Calculated properties

With r2SCAN+U+rVV10 shifted to the HSE06 gap, we obtain for Mn2AtBr3 (P-3m1) an onset of direct absorption at 1 per μm of 4.09 eV, a theoretical onset above band gap of 0.78 eV, an onset of direct absorption at 10 per μm of 4.53 eV, a direct absorption at 589 nm of 0.00 per μm and an efficiency of an ideal solar cell 0.5 μm thick by direct absorption of 0.1 %.